DFT results

a lone W adatom at a square-microfaceted A step on Rh(111) was studied in transition-state theory on r2SCAN+rVV10 with PBEsol's prefactor (remark: this method missed its lab check on barriers; the adatom is metastable, as it's lower once it enters or rearranges the surface; the slab's magnetism may be an artefact), where its per-path rate constant for hopping along the foot of the step at 25 °C equals 0.0020 s⁻¹, its per-path rate constant for hopping along the foot of the step at 100 °C equals 2.2 s⁻¹, its per-path rate constant for hopping along the foot of the step at 250 °C equals 6700 s⁻¹ and its per-path rate constant for hopping along the foot of the step at 400 °C equals 570000 s⁻¹. The niobium-hydrogen pair (Nb_Hf–H_i) in monoclinic HfO2 (space group P21/c) (net spin 0 μB at charge +2 and 1 μB at charge +1, in a metastable form at charge +1) was studied in DD-r2SCAN (remark: the pair isn't bound at some charges; such barriers missed their lab check, and real ones can be far lower), where its Eb (Marcus), electron capture, q = +2 equals 0.74 eV. Within r2SCAN meta-GGA, P substituting for Zr in amorphous Zr41Si11N48 (mean over sites) (remark: not checked against measurements; a learned potential made the glass; some hops don't start from their lowest state; sites were chosen for an easy hop of the host's atom) is found to have a jump barrier into an adjacent zirconium vacancy of 1.06 eV. An In atom (bonded to 6 O; 3.49 Å from the defect) at an O vacancy holding one H (charge -1; as H on metal; the missing O was bonded to 2 In, 1 Ga and 1 Zn; nearest metals In at 1.8 Å, Zn at 1.9 Å, Ga at 2.3 Å, In at 2.6 Å and Zn at 3.0 Å) in InGaZnO4 in the amorphous state was studied in r2SCAN meta-GGA (remark: such values missed their lab check, which had only other elements; a learned potential made the glass; it may ionize in a larger cell; metals trap two of the electrons, and in HSE06 such forms are almost never as stable as charge +1), where its nuclear quadrupole interaction constant C_Q(¹¹⁵In) equals -235 MHz and its η (EFG) equals 0.43. Within transition-state theory on r2SCAN+rVV10, a single Pb adatom on the Ag(111) surface (remark: this method missed its lab check on barriers; only a scale, as the barrier is under 3 kT) is found to have a k_hop per path along the easiest direction (T = 25 °C) of 1.2e+11 s⁻¹, a k_hop per path along the easiest direction (T = 100 °C) of 1.8e+11 s⁻¹, a k_hop per path along the easiest direction (T = 250 °C) of 2.8e+11 s⁻¹ and a k_hop per path along the easiest direction (T = 400 °C) of 3.5e+11 s⁻¹. A free-standing 1.19 nm thick (0001) film of Co (space group P63/mmc) (6 atomic layers, with 9.6 O atoms/nm² adsorbed in an ordered layer on the top face, 300 K, current along [1-100]) was studied in RPBE on rescaled PBEsol geometries (remark: not checked against measurements), where its width-normalized ballistic conductance at ΔEF = -0.2 eV equals 13.8 G₀/nm, its width-normalized ballistic conductance at ΔEF = -0.1 eV equals 13.3 G₀/nm, its width-normalized ballistic conductance at ΔEF = +0.1 eV equals 14.3 G₀/nm and its width-normalized ballistic conductance at ΔEF = +0.2 eV equals 15.1 G₀/nm. Within ωB97X-D3(BJ), the complex between the products W(OH)F5 and SiF(OSiH3)3 of the gas-phase reaction of WF6 with Si(OH)(OSiH3)3 (singlet; second reactant: a molecular model of a lone silanol; surface modeled: silica) is found to have a ΔS(298 K, 1 bar) relative to separated reactants of -184.1 J/(mol K) and a sum of Hirshfeld atomic charges Σq over the fragment from reactant 1 of -0.14 e. Within HSE06-D3(BJ)//r2SCAN+rVV10, the ligand transfer F* + TiCl4 → Cl* + TiFCl3, which hands Cl to a top In atom (originally bonded to 6 F; already with 2 Cl in place of as many F) on InF3(01-12) slab (1.17 nm² cell) (remark: not checked against measurements) is found to have a ΔE_ads before reaction (negative if bound) of -1.80 eV. A neutral Ga atom on In's site in clean InSb (110) (1.80 nm² cell) was studied in rev-vdW-DF2//r2SCAN+rVV10 (remark: r2SCAN+rVV10 missed its lab check), where its segregation energy from the sixth atomic layer to the top atomic layer, negative if favourable equals 0.07 eV, its E_seg(6→2), negative = favourable equals 0.02 eV, its ΔE_seg(L6→L3), negative for favourable segregation equals -0.02 eV and its fourth-layer segregation energy, referenced to the sixth layer, negative if favourable equals 0.00 eV. Within r2SCAN on HSE06 geometries, Y on Al's site next to interstitial H in α-Al2O3 (space group R-3c) (charge 0, spin 1/2, about C1 symmetry, nucleus: Y with 6 O at 2.06 to 2.29 Å, part of the defect, 2.78 Å from the atom with the most spin) (remark: this charge is never the stable one; the isotropic part lacks core polarization) is found to have a ⁸⁹Y isotropic hyperfine coupling constant of 2.31 MHz and an Y-89 axial HFCC b (A∥ = a_iso + 2b) of 0.09 MHz. An O atom (neighbours Ga at 1.84 Å (which has 4 O), Zn at 1.89 Å (4 O), Zn at 1.94 Å (4 O)) in amorphous Ga-Zn oxide (Ga:Zn = 1:2) (defect-free, quenched sample 5, 1 eV broadening, energy scale calibrated to ZnO's measured peak) was studied in LAK with a full core hole on r2SCAN geometries (remark: not checked against measurements; a learned potential made the glass), where its O K-edge XANES peak height (absolute cross section, peak 1 of 3) equals 0.99 Mb, its O K-edge XAS peak cross-section (peak 2 of 3) equals 1.06 Mb and its absolute height of the 3rd of 3 oxygen K-edge absorption peaks equals 0.42 Mb. diffusion of C within the plane of the Σ3 (111)/[1-10] symmetric tilt GB of FCC Ir was studied in GGA-PBEsol (remark: the same calculation in r2SCAN missed its lab check), where its E_segr vs the solute in its ground-state site in bulk Ir (<0 = bound) equals 0.01 eV. Within r2SCAN+rVV10//rev-vdW-DF2, MoH2Cp2 adsorbed on Mo(321) precovered with 6.6 CO per nm² (1.67 nm² cell) (remark: the same calculation in rev-vdW-DF2 missed its lab check on clean surfaces; an adsorbate's ring lies on the surface, and has nearly left its metal) is found to have an E_ads (negative if bound) of -3.69 eV. hydrated OH⁻ cleaving the Ge-Ge bond of Ge(OGeH3)2(GeH3)-GeH3, a cluster model of Ge under its native oxide (3 further explicit waters, etchant at 1 mol/L, associative path) was studied in ωB97M-V/C-PCM//B3LYP-D4 (remark: this method missed its lab check), where its Gibbs energy change ΔG for forming the prereaction complex from the separated reactants at 25 °C equals 41.6 kJ mol⁻¹, its Gibbs free energy change at 25 °C from the separated reactants to transition state 1 (Ge-O bond-forming step) equals 41.6 kJ mol⁻¹, its ΔG of the first intermediate (adduct) vs. separated reactants at 25 °C equals 17.6 kJ mol⁻¹, its free energy of the second transition state (Ge–Ge bond breaking) with respect to the isolated reactants at 25 °C equals 49.9 kJ mol⁻¹, its Gibbs free energy change at 25 °C from the separated reactants to the second intermediate, with the bond broken and a new group bonded to the central atom equals 41.9 kJ mol⁻¹ and its free energy of the third activated complex (H transfer) relative to the sum of the individual reactant free energies at 25 °C equals 63.8 kJ mol⁻¹. Within r2SCAN-D4//rev-vdW-DF2, solid Er2(OtBu)2(C5H5)4 (molecular crystal, space group P21/c, 2 formula units per primitive cell) (remark: the same calculation in rev-vdW-DF2 missed its lab check on differences between like compounds; melting and decomposition are ignored; this method overstates metal-organics' vapor pressures, on average over tenfold; a very soft mode may overstate the entropy and pressure) is found to have a log₁₀(P_sat/Pa) at 25 °C of -8.5, a log₁₀(P_sat/Pa) at 225 °C of 2.1, a log₁₀(P_sat/Pa) at 275 °C of 3.6, a log₁₀(P_sat/Pa) at 325 °C of 4.8 and a solid–vapour equilibrium temperature at 1 Torr of 499 K. Within transition-state theory on r2SCAN+rVV10, the etch step (*N)3SiF + HF(g) + HF(g) → (*N)2SiF2 + *NH + HF(g) (HF breaking the Si-N back bond, with a second HF as the proton's relay) on Si3N4 (amorphous, surface NH2: 4.3 nm⁻², surface NH: 4.3 nm⁻²) (at the Si that starts bonded to F at 1.61, N at 1.74, N at 1.74 and N at 1.75 Å, whose 1.74 Å bond breaks, 1.16 nm² cell) (remark: this method missed its lab check on barriers; a barrierless path may exist; a higher saddle may lie on the way; a lower path may exist; a proton is already shared or passed in the adsorbed state; its edge-sharing tetrahedra may be unusually reactive; one patch of a glass that a learned potential made; one site of one small amorphous model; the surface is metastable, as it has a lower form) is found to have a log10 of the rate constant in s⁻¹ for reaction from the adsorbed state at 25 °C of -25.1, a log10 of the rate constant in s⁻¹ for reaction from the adsorbed state at 250 °C of -8.7 and a log10 of the rate constant in s⁻¹ for reaction from the adsorbed state at 600 °C of 0.1. The aluminum-hydrogen pair (Al_La–H_i) in hexagonal La2O3 (charge +1, C1 but nearly Cs symmetry) was studied in RPBE at r2SCAN's lattice, where its bond length r(H–O) in the defect centre equals 0.985 Å, its H···O distance from the defect H atom to the nearest acceptor it points toward equals 1.975 Å and its ⟨d(Al–O)⟩ over 4 O neighbors of the defect Al equals 1.808 Å. A Zn atom (bonded to 5 O; 3.74 Å from the defect) at interstitial H (charge -1; as H on metal; nearest metals Ga at 1.5 Å, Ga at 2.5 Å, Ga at 2.7 Å, In at 2.9 Å and In at 3.2 Å) in amorphous mixed oxide of indium, gallium and zinc in the atomic proportions 2:3:1 was studied in HSE06 on r2SCAN geometries (remark: such values missed their lab check; a learned potential made the glass; usually not the lowest form at this charge), where its ⁶⁷Zn C_Q equals 23.2 MHz. a free-standing (001) slab of monoclinic (P21/c) ZrO2 with 6 cation layers (2×1 cell, bare, doped with 1 Be for Zr and 1 O vacancy per 54 Å² cell, dopants in the second cation layer) was studied in one-shot HSE06 on r2SCAN+rVV10 orbitals and geometries (remark: the same calculation in r2SCAN+rVV10 missed its lab check; the doped film is only metastable with the dopants in the middle), where its Be segregation energy relative to the film centre, negative when favourable equals -0.723 eV per Be. the reaction AlClI* → AlCl* + I* on Al-terminated Ni2Al3(10-11) was studied in rev-vdW-DF2, where its stretched Al-I bond length in the TS geometry (bond breaking) equals 3.02 Å, its absolute value of the transition-state imaginary frequency, frozen slab equals 20 cm⁻¹, its q_Bader(ads) at the TS equals -0.65 e and its ΔZPE‡ (forward) equals 0.00 eV. Within HSE06 on r2SCAN geometries, an In atom (bonded to 6 O; 3.85 Å from the defect) at interstitial H (charge -1; as H on metal; nearest metals In at 1.8 Å, In at 1.9 Å, In at 2.9 Å, In at 3.0 Å and Ga at 3.7 Å) in amorphous In-Ga mixed oxide with a molar In-to-Ga ratio of 2:1 (remark: such values missed their lab check, which had only other elements; a learned potential made the glass; usually not the lowest form at this charge) is found to have a nuclear quadrupole interaction constant C_Q(¹¹⁵In) of 201 MHz. Within PBEsol on HSE06 geometries, the model's 4 O atoms bonded to two Hf and two Zn in the amorphous HfO2 in a stack of amorphous HfO2 on an amorphous InGaZn4O7 substrate (remark: atoms' shifts narrowly missed their lab check; one small model of the interface) is found to have a mean initial-state O 1s binding energy shift relative to the average in the amorphous HfO2 interior of 0.30 eV, an initial-state O 1s XPS shift (minimum, referenced to the average peak position inside the amorphous HfO2 film) of 0.13 eV and a maximum initial-state O 1s binding energy minus the corresponding average inside the amorphous HfO2 of 0.53 eV. Within r2SCAN+rVV10, rock-salt MgO with 2 Ti for Mg and 2 Mg vacancies per 16 formula units (lowest arrangement found, stress-free, space group C2/m, pseudocubic axes a ≤ b ≤ c) (remark: this method missed its lab check) is found to have a soft-mode frequency ωs in the a direction of 212 cm⁻¹, a polar soft-mode frequency ωSM along b of 256 cm⁻¹, a soft-mode frequency (E ∥ c) of 225 cm⁻¹, a soft-mode fraction of the ionic dielectric constant along a of 0.10, a ratio of the soft-mode dielectric strength to the ionic permittivity along b of 0.36 and a fraction of the c-axis ionic permittivity due to the soft mode of 0.11. Within HSE06 hybrid DFT, interstitial H near the interface of SiO2 on Si(110) (0.3 Å into the Si from interface 1, bonded to 1 Si at charge +1, bonded to 1 Si at charge -1) (remark: one site in one model; this method missed its lab check; includes rebonding) is found to have a ΔQ (+1/-1) of 11.3 amu^½ Å. Within r2SCAN meta-GGA, the lithium-magnesium pair (LiGa–MgGa) in hexagonal GaN (net spin 1 μB at charge 0 and 2 μB at charge -1, in a metastable form at charge -1) (remark: the spin is unsure; such barriers missed their lab check, and real ones can be far lower) is found to have a height of the crossing point above the initial-state minimum in the configuration coordinate diagram, electron capture at q = 0 of 0.14 eV. diffusion of the pair of substitutional Cu and a vacancy on Al sites along the Σ5 (310)[001] symmetric tilt grain boundary in CsCl-type RhAl was studied in r2SCAN meta-GGA (remark: not checked against measurements), where its segregation energy referenced to the identical defect in bulk RhAl (negative values favor segregation) equals -0.29 eV. Within RPBE//rev-vdW-DF2, the conversion of adsorbed N2H4 to adsorbed NH2NH plus adsorbed hydrogen on Ru(0001) covered beforehand by 1.3 COD per nm² (1.59 nm² cell, cod: 1,5-cyclooctadiene) (remark: not checked against measurements) is found to have a reaction energy at infinite separation of the adsorbed species of -0.61 eV. An ordered monolayer of the carboxylic acid C7H6O2 (R-COOH → RCOO* + ½ H2, R = phenyl) on bare CoSi2(111), ending in a Si-Co-Si trilayer was studied in rev-vdW-DF2 (remark: this kind of calculation missed its lab check), where its packing density with the lower energy per molecule (3.28 vs. 4.1) equals 4.10 molecules/nm². Within LAK on r2SCAN geometries, an In atom (bonded to 6 O at 2.10 to 2.25 Å) in amorphous mixed oxide of indium, gallium and zinc in the atomic proportions 3:2:1 (defect-free, quenched sample 4) (remark: such values missed their lab check, which had only other elements; a learned potential made the glass) is found to have a nuclear quadrupole interaction constant C_Q(¹¹⁵In) of -167 MHz. B+Gd co-substituted rocksalt AlN (cation-site fractions: 8.33% B, 8.33% Gd) (stress-free, one quasi-random Al40B4Gd4N48 cell) was studied in r2SCAN+rVV10, where its effective coordination number of N equals 4.1 and its mean N bond length equals 1.894 Å. 5-layer GaSe with AbbA BccB AbbA BccB AbbA stacking (sites lettered from the bottom, anions in capitals) was studied in optB86b-vdW (remark: not checked against measurements; sensitive to the choice of valence shells), where its interlayer binding energy per interface equals 18.74 meV/Å². The zinc-lithium pair (Zn_Si–Li_i) in diamond cubic Si (charge 0, spin 1/2, about C1 symmetry, nucleus: Si with 3 Si at 2.33 to 2.37 Å, 1 Zn at 2.45 Å and 1 Li at 2.65 Å, 3.85 Å from the atom with the most spin) was studied in PBEsol on HSE06 geometries (remark: probably depends on the cell's size), where its spin-up minus spin-down electron count in the atom's Voronoi cell equals 0.064 electrons.